An O atom (bonded to 4 In; 2.32 Å from the defect) at interstitial H (charge +1; as a hydroxyl; nearest metals Zn at 2.3 Å, In at 2.5 Å, In at 2.6 Å, In at 2.8 Å and In at 2.9 Å) in amorphous In-Zn oxide (In:Zn = 1:2) was studied in LAK on r2SCAN geometries (remark: such values missed their lab check; a learned potential made the glass), where its ¹⁷O quadrupolar coupling constant C_Q equals 1.12 MHz.

An O atom (bonded to 2 In and 1 Ga at 1.82 to 2.13 Å) in amorphous ternary oxide containing indium and gallium in a mole ratio of 1 to 1 (quenched, defect-free, sample ID 5) was studied in HSE06 on r2SCAN geometries (remark: such values missed their lab check; a learned potential made the glass), where its ¹⁷O quadrupolar coupling constant C_Q equals 5.13 MHz.

Within r2SCAN, an O atom (neighbours Ga at 1.84 Å (which has 4 O), Zn at 1.99 Å (4 O), Zn at 2.04 Å (4 O); 1.84 Å from the defect) at an O vacancy with one H 4.0 Å away (charge +1; as H on metal; the missing O was bonded to 1 In and 2 Zn; the metals nearest to the vacant site are Zn at 1.8 Å, In at 2.2 Å, Zn at 2.3 Å, In at 2.8 Å and Ga at 3.1 Å) in amorphous InGaZnO4 (cooled at 270 K/ps) (remark: such values missed their lab check; a learned potential made the glass; includes a lasting rearrangement of the glass; the sign means little, as η is near 1) is found to have a ¹⁷O quadrupolar coupling constant C_Q of 2.69 MHz and a quadrupolar asymmetry of 0.92.

Within HSE06 on r2SCAN geometries, an O atom (bonded to 3 Ga and 1 Zn at 1.89 to 2.26 Å) in amorphous multicomponent oxide with In, Ga and Zn cations in a mole ratio of 1:4:1 (quenched, defect-free, sample ID 8) (remark: such values missed their lab check; a learned potential made the glass; the sign means little, as η is near 1) is found to have a ¹⁷O quadrupolar coupling constant C_Q of 2.80 MHz.

Within HSE06 on r2SCAN geometries, an O atom (bonded to 1 In and 2 Ga at 1.81 to 2.38 Å) in amorphous ternary oxide containing indium and gallium in a mole ratio of 1 to 5 (quenched, defect-free, sample ID 3) (remark: such values missed their lab check; a learned potential made the glass) is found to have a ¹⁷O quadrupolar coupling constant C_Q of 5.45 MHz.

Within r2SCAN, an O atom (bonded to 1 Ga and 2 Zn at 1.81 to 1.90 Å) (the lower in coupling of 2 such) in amorphous Ga-Zn oxide (Ga:Zn = 1:2) (defect-free, quenched sample 7) (remark: such values missed their lab check; a learned potential made the glass) is found to have a ¹⁷O quadrupolar coupling constant C_Q of 4.88 MHz and a quadrupolar asymmetry of 0.39.

Within HSE06 on r2SCAN geometries, an O atom (bonded to 5 Zn at 2.00 to 2.19 Å) in amorphous ternary oxide containing indium and zinc in a mole ratio of 1 to 3 (quenched, defect-free, sample ID 7) (remark: such values missed their lab check; a learned potential made the glass) is found to have a ¹⁷O quadrupolar coupling constant C_Q of 1.63 MHz.

Within LAK on r2SCAN geometries, an O atom (neighbours Ga at 1.87 Å (which has 4 O), Ga at 1.93 Å (5 O), Zn at 1.94 Å (4 O); 2.36 Å from the defect) at interstitial H (charge -1; as H on metal; nearest metals Ga at 1.5 Å, Zn at 2.2 Å, Ga at 2.7 Å, Ga at 3.2 Å and Zn at 3.7 Å) in amorphous ternary oxide containing gallium and zinc in a mole ratio of 2 to 1 (remark: such values missed their lab check; a learned potential made the glass; usually not the lowest form at this charge) is found to have a ¹⁷O quadrupolar coupling constant C_Q of 3.17 MHz and a quadrupolar asymmetry of 0.37.

Within HSE06 on r2SCAN geometries, an O atom (bonded to 4 In; 3.62 Å from the defect) at interstitial H (charge -1; as a hydroxyl; nearest metals Ga at 2.7 Å, Zn at 2.7 Å, In at 2.8 Å, In at 3.0 Å and In at 3.2 Å) in amorphous multicomponent oxide with In, Ga and Zn cations in a mole ratio of 10:1:1 (remark: such values missed their lab check; a learned potential made the glass; it may ionize in a larger cell; metals trap two of the electrons, and in HSE06 such forms are almost never as stable as charge +1; includes a lasting rearrangement of the glass) is found to have a ¹⁷O quadrupolar coupling constant C_Q of 2.53 MHz.

An O atom (bonded to 3 In; 3.56 Å from the defect) at interstitial H (charge -1; as H on metal; nearest metals Zn at 1.6 Å, In at 2.0 Å, In at 3.3 Å, In at 3.3 Å and Zn at 3.4 Å) in amorphous In-Ga-Zn oxide (In:Ga:Zn = 5:1:6) was studied in r2SCAN (remark: such values missed their lab check; a learned potential made the glass; usually not the lowest form at this charge), where its ¹⁷O quadrupolar coupling constant C_Q equals 4.85 MHz and its quadrupolar asymmetry equals 0.46.

Within HSE06 on r2SCAN geometries, an O atom (bonded to 2 In and 1 Ga; 3.27 Å from the defect) (the higher in coupling of 2 such) at an O vacancy holding one H (charge -1; as H on metal; the missing O was bonded to 1 In and 2 Ga; nearest metals In at 1.7 Å, Ga at 1.9 Å, Ga at 2.4 Å, In at 3.2 Å and Ga at 3.4 Å) in amorphous ternary oxide containing indium and gallium in a mole ratio of 2 to 1 (remark: such values missed their lab check; a learned potential made the glass; it may ionize in a larger cell; metals trap two of the electrons, and in HSE06 such forms are almost never as stable as charge +1) is found to have a ¹⁷O quadrupolar coupling constant C_Q of 5.50 MHz.

An O atom (bonded to 3 In and 1 Zn; 3.63 Å from the defect) at an O vacancy (charge +2; the missing O was bonded to 3 In; nearest metals In at 2.0 Å, In at 2.3 Å, In at 2.4 Å, Ga at 3.1 Å and Ga at 3.4 Å) in amorphous multicomponent oxide with In, Ga and Zn cations in a mole ratio of 3:2:1 was studied in r2SCAN (remark: such values missed their lab check; a learned potential made the glass), where its ¹⁷O quadrupolar coupling constant C_Q equals -3.40 MHz and its quadrupolar asymmetry equals 0.66.

An O atom (neighbours Zn at 1.88 Å (which has 4 O), Zn at 1.92 Å (4 O), In at 2.27 Å (6 O), Zn at 2.47 Å (4 O); 2.57 Å from the defect) at an O vacancy with one H 2.9 Å away (charge -1; as H on metal; the missing O was bonded to 4 Zn; the metals nearest to the vacant site are Zn at 1.1 Å, Zn at 1.6 Å, Zn at 2.2 Å, Zn at 3.2 Å and Zn at 3.3 Å) in amorphous In-Ga-Zn oxide (In:Ga:Zn = 1:1:4) was studied in LAK on r2SCAN geometries (remark: such values missed their lab check; a learned potential made the glass; metals trap two of the electrons, and in HSE06 such forms are almost never as stable as charge +1; includes a lasting rearrangement of the glass), where its ¹⁷O quadrupolar coupling constant C_Q equals -1.06 MHz and its quadrupolar asymmetry equals 0.41.

An O atom (bonded to 2 In and 2 Ga; 3.00 Å from the defect) at interstitial H (charge -1; as H on metal; nearest metals In at 1.7 Å, In at 3.0 Å, Ga at 3.1 Å, Ga at 3.3 Å and Ga at 3.6 Å) in amorphous multicomponent oxide with In, Ga and Zn cations in a mole ratio of 2:3:1 was studied in LAK on r2SCAN geometries (remark: such values missed their lab check; a learned potential made the glass; usually not the lowest form at this charge), where its ¹⁷O quadrupolar coupling constant C_Q equals -3.05 MHz.

Within HSE06 on r2SCAN geometries, an O atom (bonded to 3 In; 3.47 Å from the defect) at interstitial H (charge +1; as a hydroxyl; nearest metals Zn at 2.5 Å, Zn at 2.6 Å, In at 2.8 Å, In at 2.8 Å and In at 3.2 Å) in amorphous In-Ga-Zn oxide (In:Ga:Zn = 2:1:2) (remark: such values missed their lab check; a learned potential made the glass; includes a lasting rearrangement of the glass) is found to have a ¹⁷O quadrupolar coupling constant C_Q of 4.87 MHz.

Within HSE06 on r2SCAN geometries, an O atom (bonded to 1 In and 3 Ga at 1.85 to 2.46 Å) in amorphous ternary oxide containing indium and gallium in a mole ratio of 1 to 2 (quenched, defect-free, sample ID 5) (remark: such values missed their lab check; a learned potential made the glass; the sign means little, as η is near 1) is found to have a ¹⁷O quadrupolar coupling constant C_Q of -4.33 MHz.

An O atom (bonded to 1 Ga and 2 Zn; 3.88 Å from the defect) at an O vacancy (charge +2; the missing O was bonded to 1 Ga and 2 Zn; nearest metals Zn at 1.8 Å, Ga at 2.4 Å, Zn at 2.5 Å, Zn at 2.7 Å and Ga at 2.8 Å) in amorphous In-Ga-Zn oxide (In:Ga:Zn = 1:3:6) was studied in LAK on r2SCAN geometries (remark: such values missed their lab check; a learned potential made the glass; includes a lasting rearrangement of the glass), where its ¹⁷O quadrupolar coupling constant C_Q equals 4.14 MHz.

An O atom (bonded to 1 In, 1 Ga and 2 Zn; 3.03 Å from the defect) at an O vacancy with one H 2.2 Å away (charge -1; as H on metal; the missing O was bonded to 1 Ga and 2 Zn; the metals nearest to the vacant site are In at 1.6 Å, In at 1.8 Å, Ga at 2.5 Å, Zn at 2.6 Å and Zn at 3.2 Å) in amorphous multicomponent oxide with In, Ga and Zn cations in a mole ratio of 2:1:3 was studied in LAK on r2SCAN geometries (remark: such values missed their lab check; a learned potential made the glass; the structure isn't a minimum in HSE06; metals trap two of the electrons, and in HSE06 such forms are almost never as stable as charge +1; includes a lasting rearrangement of the glass), where its ¹⁷O quadrupolar coupling constant C_Q equals 2.50 MHz.

Within r2SCAN, an O atom (bonded to 3 In; 3.73 Å from the defect) at an O vacancy (charge +2; the missing O was bonded to 3 In and 1 Ga; nearest metals In at 2.2 Å, Ga at 2.2 Å, In at 2.3 Å, In at 2.5 Å and In at 3.3 Å) in amorphous ternary oxide containing indium and gallium in a mole ratio of 3 to 1 (remark: such values missed their lab check; a learned potential made the glass; the structure isn't a minimum in HSE06) is found to have a ¹⁷O quadrupolar coupling constant C_Q of 3.94 MHz and a quadrupolar asymmetry of 0.55.

An O atom (bonded to 3 Ga; 2.57 Å from the defect) at an O vacancy holding one H (charge -1; as H on metal; the missing O was bonded to 2 Ga and 1 Zn; nearest metals Ga at 1.4 Å, Ga at 1.8 Å, Zn at 2.8 Å, Ga at 3.2 Å and Ga at 3.3 Å) in amorphous ternary oxide containing gallium and zinc in a mole ratio of 5 to 1 was studied in HSE06 on r2SCAN geometries (remark: such values missed their lab check; a learned potential made the glass; metals trap two of the electrons), where its ¹⁷O quadrupolar coupling constant C_Q equals 6.62 MHz.

Within HSE06 on r2SCAN geometries, an O atom (bonded to 1 Ga and 2 Zn at 1.82 to 1.94 Å) (the higher in coupling of 2 such) in amorphous ternary oxide containing gallium and zinc in a mole ratio of 1 to 1 (quenched, defect-free, sample ID 5) (remark: such values missed their lab check; a learned potential made the glass) is found to have a ¹⁷O quadrupolar coupling constant C_Q of 5.46 MHz.

Within r2SCAN, an O atom (bonded to 2 In and 1 Zn; to 3 In and 1 Zn without the defect; 3.34 Å from the defect) at interstitial H (charge +1; as a hydroxyl; nearest metals In at 2.5 Å, Ga at 2.5 Å, Zn at 2.9 Å, In at 2.9 Å and In at 3.1 Å) in amorphous In-Ga-Zn oxide (In:Ga:Zn = 5:1:3) (remark: such values missed their lab check; a learned potential made the glass; includes a lasting rearrangement of the glass) is found to have a ¹⁷O quadrupolar coupling constant C_Q of 4.90 MHz and a quadrupolar asymmetry of 0.62.

An O atom (neighbours Zn at 1.95 Å (which has 4 O), Zn at 2.02 Å (4 O), Zn at 2.03 Å (4 O), Zn at 2.34 Å (3 O); 2.5 Å from the defect) at an O vacancy holding one H (charge -1; as H on metal; the missing O was bonded to 1 In and 3 Zn; nearest metals Zn at 1.7 Å, Zn at 1.9 Å, In at 2.1 Å, Zn at 2.6 Å and Zn at 2.9 Å) in amorphous ternary oxide containing indium and zinc in a mole ratio of 1 to 5 was studied in LAK on r2SCAN geometries (remark: such values missed their lab check; a learned potential made the glass; it may ionize in a larger cell; metals trap two of the electrons, and in HSE06 such forms are almost never as stable as charge +1), where its ¹⁷O quadrupolar coupling constant C_Q equals 4.62 MHz and its quadrupolar asymmetry equals 0.40.

Within LAK on r2SCAN geometries, an O atom (bonded to 3 Ga; 3.66 Å from the defect) at interstitial H (charge -1; as H on metal; nearest metals Ga at 1.6 Å, Ga at 2.3 Å, Ga at 3.0 Å, Ga at 3.1 Å and Ga at 3.2 Å) in amorphous Ga2O3 (remark: such values missed their lab check; a learned potential made the glass; usually not the lowest form at this charge) is found to have a ¹⁷O quadrupolar coupling constant C_Q of 4.61 MHz.

An O atom (bonded to 2 In and 1 Ga; 2.66 Å from the defect) at an O vacancy (charge +2; the missing O was bonded to 2 In, 1 Ga and 1 Zn; nearest metals Ga at 2.1 Å, In at 2.3 Å, Zn at 2.6 Å, In at 3.1 Å and Zn at 3.3 Å) in amorphous multicomponent oxide with In, Ga and Zn cations in a mole ratio of 1:2:1 was studied in HSE06 on r2SCAN geometries (remark: such values missed their lab check; a learned potential made the glass), where its ¹⁷O quadrupolar coupling constant C_Q equals 4.63 MHz.

An O atom (bonded to 2 In, 1 Ga and 1 Zn; 3.70 Å from the defect) at an O vacancy holding one H (charge +1; as H on metal; the missing O was bonded to 2 In, 1 Ga and 1 Zn; nearest metals Ga at 1.6 Å, Zn at 2.1 Å, In at 2.4 Å, In at 2.5 Å and Ga at 3.2 Å) in amorphous multicomponent oxide with In, Ga and Zn cations in a mole ratio of 4:1:1 was studied in LAK on r2SCAN geometries (remark: such values missed their lab check; a learned potential made the glass), where its ¹⁷O quadrupolar coupling constant C_Q equals -1.55 MHz.

Within HSE06 on r2SCAN geometries, an O atom (bonded to 3 In; 3.38 Å from the defect) at interstitial H (charge +1; as a hydroxyl; nearest metals In at 2.6 Å, In at 2.7 Å, In at 2.8 Å, In at 2.9 Å and In at 2.9 Å) in non-crystalline In2O3 (remark: such values missed their lab check; a learned potential made the glass) is found to have a ¹⁷O quadrupolar coupling constant C_Q of 4.69 MHz.

An O atom (bonded to 3 In; 3.59 Å from the defect) at interstitial H (charge -1; as a hydroxyl; nearest metals In at 2.4 Å, In at 2.7 Å, In at 2.8 Å, In at 2.8 Å and Zn at 3.2 Å) in amorphous In-Zn oxide (In:Zn = 5:1) was studied in LAK on r2SCAN geometries (remark: such values missed their lab check; a learned potential made the glass; it may ionize in a larger cell; metals trap two of the electrons, and in HSE06 such forms are almost never as stable as charge +1; includes a lasting rearrangement of the glass), where its ¹⁷O quadrupolar coupling constant C_Q equals 4.47 MHz.

An O atom (bonded to 2 In and 1 Ga; 3.16 Å from the defect) at an O vacancy holding one H (charge -1; as H on metal; the missing O was bonded to 3 In and 1 Zn; nearest metals In at 2.0 Å, Zn at 2.2 Å, In at 2.3 Å, In at 2.3 Å and Ga at 3.0 Å) in amorphous In-Ga-Zn oxide (In:Ga:Zn = 3:1:1) was studied in LAK on r2SCAN geometries (remark: such values missed their lab check; a learned potential made the glass; it may ionize in a larger cell; metals trap two of the electrons, and in HSE06 such forms are almost never as stable as charge +1; includes a lasting rearrangement of the glass), where its ¹⁷O quadrupolar coupling constant C_Q equals 3.85 MHz.